One Cl2 molecule in amorphous Si4O5N2 (at one cell's bottleneck, in a ring of 8 Si, 2 N and 6 O atoms, centred 1.82 Å from the nearest atom of the undisturbed glass, closest contact Cl to O 2.64 Å) was studied in r2SCAN+rVV10 (remark: not checked against measurements; a learned potential made the glass; for the intact gas, which may also react with the glass), where its energy barrier for permeation from the gas phase to the highest saddle point on the most favourable path through the glass equals 1.90 eV, its ETS − E_min for diffusion (TS: highest point of the easiest path through the glass, min: lowest-energy site) equals 1.88 eV and its zero-point energy correction to the permeation barrier equals 0.04 eV.

Within r2SCAN on r2SCAN+rVV10 geometries, one HF molecule in hydrogenated amorphous silicon carbonitride (a-SiCN:H, 21 at.% H, Si46N32C26H28 cell) (at the bottleneck of one cell, ring of 10 Si, 4 C and 6 N atoms, centered 2.23 Å from the nearest atom of the unperturbed glass, shortest contact H–H 2.03 Å) (remark: not checked against measurements; the glass is a bond-switching model; for the intact gas, which may also react with the glass) is found to have an energy barrier for permeation from the gas phase to the highest saddle point on the most favourable path through the glass of -0.18 eV and an ETS − E_min for diffusion (TS: highest point of the easiest path through the glass, min: lowest-energy site) of 0.60 eV.

Within r2SCAN+rVV10, one CO2 molecule in H-containing amorphous SiBCN (8 at.% H, simulated as Si28B24N54C8H10) (bottleneck ring of one model cell (5 Si, 4 B, 1 C, 8 N), center-to-nearest-atom distance 1.32 Å in the undisturbed glass, minimum contact distance 2.04 Å (O···H)) (remark: not checked against measurements; the glass is a bond-switching model; for the intact gas, which may also react with the glass) is found to have an energy barrier for permeation from the gas phase to the highest saddle point on the most favourable path through the glass of 0.73 eV, an ETS − E_min for diffusion (TS: highest point of the easiest path through the glass, min: lowest-energy site) of 1.29 eV and a zero-point energy correction to the permeation barrier of 0.03 eV.

One NH3 molecule in hydrogenated amorphous carbon (a-C:H) with 36% H (modelled as C96H54) (at one cell's bottleneck, in a ring of 17 C atoms, centred 1.54 Å from the nearest atom of the undisturbed glass, closest contact H to H 1.67 Å) was studied in PBE0-D3(BJ) on r2SCAN+rVV10 geometries (remark: not checked against measurements; the glass is a bond-switching model; for the intact gas, which may also react with the glass), where its energy barrier for permeation from the gas phase to the highest saddle point on the most favourable path through the glass equals 1.78 eV and its ETS − E_min for diffusion (TS: highest point of the easiest path through the glass, min: lowest-energy site) equals 2.11 eV.

Within rev-vdW-DF2 on r2SCAN+rVV10 geometries, one CO molecule in amorphous SiO2 with one OH group to six Si (modelled as Si36O75H6) (at one cell's bottleneck, in a ring of 12 Si and 12 O atoms, centred 0.5 Å from the nearest atom of the undisturbed glass, closest contact C to H 2.50 Å) (remark: not checked against measurements; the glass is a bond-switching model; the top is approximate, as no saddle converged) is found to have an energy barrier for permeation from the gas phase to the highest saddle point on the most favourable path through the glass of 0.63 eV and an ETS − E_min for diffusion (TS: highest point of the easiest path through the glass, min: lowest-energy site) of 0.89 eV.

One Xe atom in carbon-doped oxide (SiCOH) with two CH3 for every three Si (amorphous Si27C18O45H54 model) (closest guest–host pair Xe···H at 3.00 Å, in one cell's bottleneck centred 1.86 Å from the nearest atom of the glass without the guest) was studied in PBE0-D3(BJ) on r2SCAN+rVV10 geometries (remark: not checked against measurements; the glass is a bond-switching model; one of the path's saddles is unconfirmed, so the barrier may be too low; a lower path may be missing), where its energy barrier for permeation from the gas phase to the highest saddle point on the most favourable path through the glass equals 0.46 eV and its ETS − E_min for diffusion (TS: highest point of the easiest path through the glass, min: lowest-energy site) equals 0.68 eV.

One CO molecule in Si28B6P4O75 glass (a borophosphosilicate with Si, B and P in the atomic proportions 14:3:2) (at one cell's bottleneck, in a ring of 5 Si, 1 B, 1 P and 7 O atoms, centred 2.26 Å from the nearest atom of the undisturbed glass, closest contact C to B 2.58 Å) was studied in rev-vdW-DF2 on r2SCAN+rVV10 geometries (remark: not checked against measurements; the glass is a bond-switching model), where its energy barrier for permeation from the gas phase to the highest saddle point on the most favourable path through the glass equals 0.73 eV and its ETS − E_min for diffusion (TS: highest point of the easiest path through the glass, min: lowest-energy site) equals 0.96 eV.

One H2O molecule in hydrogenated amorphous silicon carbonitride (a-SiCN:H, 39 at.% H, Si36N22C28H54 cell) (at the bottleneck of one cell, ring of 13 Si, 10 C and 3 N atoms, centered 1.92 Å from the nearest atom of the unperturbed glass, shortest contact H–H 1.95 Å) was studied in r2SCAN+rVV10 (remark: not checked against measurements; the glass is a bond-switching model; for the intact gas, which may also react with the glass), where its energy barrier for permeation from the gas phase to the highest saddle point on the most favourable path through the glass equals 0.14 eV, its ETS − E_min for diffusion (TS: highest point of the easiest path through the glass, min: lowest-energy site) equals 0.73 eV and its zero-point energy correction to the permeation barrier equals 0.07 eV.

Within r2SCAN+rVV10, one Cl2 molecule in SiO2 in the amorphous state (at one cell's limiting aperture, a ring window of 7 Si and 7 O atoms, centered 2.2 Å from the closest atom of the undeformed glass, nearest contact Cl–O 2.79 Å) (remark: not checked against measurements; a learned potential made the glass) is found to have an energy barrier for permeation from the gas phase to the highest saddle point on the most favourable path through the glass of 1.47 eV, an ETS − E_min for diffusion (TS: highest point of the easiest path through the glass, min: lowest-energy site) of 1.83 eV and a zero-point energy correction to the permeation barrier of 0.05 eV.

Within r2SCAN on r2SCAN+rVV10 geometries, one triplet O2 molecule in Si2N2O in the amorphous state (closest guest–host pair O···Si at 1.99 Å, in one cell's bottleneck centred 1.92 Å from the nearest atom of the glass without the guest) (remark: not checked against measurements; a learned potential made the glass; the search can miss sites where the gas takes an electron or reacts; for the intact gas, which may also react with the glass; the gas reacts beyond the saddle; the gas is partly an ion, which semilocal DFT favours; some of the gas's spin passes to the glass) is found to have an energy barrier for permeation from the gas phase to the highest saddle point on the most favourable path through the glass of 2.68 eV and an ETS − E_min for diffusion (TS: highest point of the easiest path through the glass, min: lowest-energy site) of 2.79 eV.

One Ar atom in amorphous HfO2 (at one cell's bottleneck, in a ring of 5 Hf and 5 O atoms, centred 1.43 Å from the nearest atom of the undisturbed glass, closest contact Ar to O 2.46 Å) was studied in r2SCAN+rVV10 (remark: not checked against measurements; a learned potential made the glass; bonds of the glass change), where its energy barrier for permeation from the gas phase to the highest saddle point on the most favourable path through the glass equals 5.17 eV, its ETS − E_min for diffusion (TS: highest point of the easiest path through the glass, min: lowest-energy site) equals 4.39 eV and its zero-point energy correction to the permeation barrier equals 0.04 eV.

Within r2SCAN+rVV10, one He atom in Si3N4 in the amorphous state (passing through the bottleneck of one cell (ring of 4 Si and 4 N), centred 1.62 Å from the nearest atom of the undeformed glass, tightest contact He to Si at 1.78 Å) (remark: not checked against measurements; a learned potential made the glass) is found to have an energy barrier for permeation from the gas phase to the highest saddle point on the most favourable path through the glass of 2.34 eV, an ETS − E_min for diffusion (TS: highest point of the easiest path through the glass, min: lowest-energy site) of 2.06 eV and a zero-point energy correction to the permeation barrier of 0.10 eV.

One H2 molecule in MgSiO3 in the amorphous state (at one supercell's bottleneck, ringed by 3 Mg, 3 Si and 6 O atoms and centred 1.1 Å from the nearest atom of the empty host, with a closest H–O contact of 1.69 Å) was studied in PBE0-D3(BJ) on r2SCAN+rVV10 geometries (remark: not checked against measurements; a learned potential made the glass; bonds of the glass change), where its energy barrier for permeation from the gas phase to the highest saddle point on the most favourable path through the glass equals 1.21 eV and its ETS − E_min for diffusion (TS: highest point of the easiest path through the glass, min: lowest-energy site) equals 1.22 eV.

One NH3 molecule in amorphous sp²-bonded BN (at one cell's bottleneck, in a ring of 8 B and 8 N atoms, centred 1.71 Å from the nearest atom of the undisturbed glass, closest contact H to B 1.95 Å) was studied in r2SCAN on r2SCAN+rVV10 geometries (remark: not checked against measurements; the glass is a bond-switching model; for the intact gas, which may also react with the glass; a lower path may be missing), where its energy barrier for permeation from the gas phase to the highest saddle point on the most favourable path through the glass equals 2.69 eV and its ETS − E_min for diffusion (TS: highest point of the easiest path through the glass, min: lowest-energy site) equals 5.30 eV.

One He atom in GeS2 in the amorphous state (at one cell's limiting aperture, a ring window of 9 Ge and 9 S atoms, centered 2.38 Å from the closest atom of the undeformed glass, nearest contact He–S 2.76 Å) was studied in r2SCAN+rVV10 (remark: not checked against measurements; a learned potential made the glass), where its energy barrier for permeation from the gas phase to the highest saddle point on the most favourable path through the glass equals 0.26 eV, its ETS − E_min for diffusion (TS: highest point of the easiest path through the glass, min: lowest-energy site) equals 0.29 eV and its zero-point energy correction to the permeation barrier equals 0.03 eV.

One Ne atom in methyl-terminated OSG (SiCOH) with Me/Si ≈ 0.33 (Si30C10O55H30 cell) (passing through the bottleneck of one cell (ring of 11 Si and 11 O), centred 1.74 Å from the nearest atom of the undeformed glass, tightest contact Ne to H at 2.16 Å) was studied in rev-vdW-DF2 on r2SCAN+rVV10 geometries (remark: not checked against measurements; the glass is a bond-switching model), where its energy barrier for permeation from the gas phase to the highest saddle point on the most favourable path through the glass equals 0.38 eV and its ETS − E_min for diffusion (TS: highest point of the easiest path through the glass, min: lowest-energy site) equals 0.47 eV.

One H2O molecule in amorphous Ga2O3 (at one cell's bottleneck, centred 1.86 Å from the nearest atom of the undisturbed glass, closest contact H to O 1.37 Å) was studied in r2SCAN on r2SCAN+rVV10 geometries (remark: not checked against measurements; a learned potential made the glass; for the intact gas, which may also react with the glass; the gas reacts beyond the saddle; one of the path's saddles is unconfirmed, so the barrier may be too low), where its energy barrier for permeation from the gas phase to the highest saddle point on the most favourable path through the glass equals 2.39 eV.

Within rev-vdW-DF2 on r2SCAN+rVV10 geometries, one Ne atom in Nb2O5 in the amorphous state (at one cell's limiting aperture, a ring window of 6 Nb and 6 O atoms, centered 2.04 Å from the closest atom of the undeformed glass, nearest contact Ne–O 2.56 Å) (remark: not checked against measurements; a learned potential made the glass; bonds of the glass change) is found to have an energy barrier for permeation from the gas phase to the highest saddle point on the most favourable path through the glass of 0.32 eV and an ETS − E_min for diffusion (TS: highest point of the easiest path through the glass, min: lowest-energy site) of 0.41 eV.

Within rev-vdW-DF2 on r2SCAN+rVV10 geometries, one He atom in ZrSiO4 in the amorphous state (at one supercell's bottleneck, ringed by 2 Zr, 3 Si and 5 O atoms and centred 1.96 Å from the nearest atom of the empty host, with a closest He–O contact of 2.18 Å) (remark: the same calculation in r2SCAN+rVV10 missed its lab check on average over such films; a learned potential made the glass) is found to have an energy barrier for permeation from the gas phase to the highest saddle point on the most favourable path through the glass of 0.77 eV and an ETS − E_min for diffusion (TS: highest point of the easiest path through the glass, min: lowest-energy site) of 0.75 eV.

One Ar atom in amorphous SiOCN with 11% H (modelled as Si40O40N18C10H14) (at one cell's bottleneck, in a ring of 11 Si, 2 C, 2 N and 7 O atoms, centred 2.28 Å from the nearest atom of the undisturbed glass, closest contact Ar to H 2.42 Å) was studied in r2SCAN+rVV10 (remark: not checked against measurements; the glass is a bond-switching model), where its energy barrier for permeation from the gas phase to the highest saddle point on the most favourable path through the glass equals 0.28 eV, its ETS − E_min for diffusion (TS: highest point of the easiest path through the glass, min: lowest-energy site) equals 0.55 eV and its zero-point energy correction to the permeation barrier equals 0.02 eV.

One CO molecule in amorphous organosilicate dielectric (SiCOH) with a CH2 bridge fraction of 0.25 (model composition Si32C16O48H32) (at one cell's limiting aperture, a ring window of 7 Si and 7 O atoms, centered 2.46 Å from the closest atom of the undeformed glass, nearest contact C–O 2.69 Å) was studied in r2SCAN on r2SCAN+rVV10 geometries (remark: not checked against measurements; the glass is a bond-switching model), where its energy barrier for permeation from the gas phase to the highest saddle point on the most favourable path through the glass equals 0.58 eV and its ETS − E_min for diffusion (TS: highest point of the easiest path through the glass, min: lowest-energy site) equals 0.66 eV.

One Ar atom in Al2O3 in the amorphous state (passing through the bottleneck of one cell (ring of 5 Al and 5 O), centred 1.9 Å from the nearest atom of the undeformed glass, tightest contact Ar to Al at 2.46 Å) was studied in r2SCAN+rVV10 (remark: not checked against measurements; a learned potential made the glass; bonds of the glass change), where its energy barrier for permeation from the gas phase to the highest saddle point on the most favourable path through the glass equals 4.88 eV, its ETS − E_min for diffusion (TS: highest point of the easiest path through the glass, min: lowest-energy site) equals 3.79 eV and its zero-point energy correction to the permeation barrier equals 0.04 eV.

Within r2SCAN on r2SCAN+rVV10 geometries, one triplet O2 molecule in amorphous Al2SiO5 (remark: not checked against measurements; a learned potential made the glass; the search can miss sites where the gas takes an electron or reacts) is found to have an activation energy for permeation, from the gas phase to the top of the easiest path through the glass (median of 5 cells) of 2.69 eV.

Within rev-vdW-DF2 on r2SCAN+rVV10 geometries, one triplet O2 molecule in fluorosilicate glass (SiOF) with 7% F (modelled as Si36F8O68) (remark: not checked against measurements; the glass is a bond-switching model; the search can miss sites where the gas takes an electron or reacts; in some cells the top is approximate, as no saddle converged) is found to have an activation energy for permeation, from the gas phase to the top of the easiest path through the glass (median of 5 cells) of 0.42 eV and a median diffusion barrier over 5 cells (highest point on the lowest-barrier path through the glass, relative to the lowest-energy site) of 0.69 eV.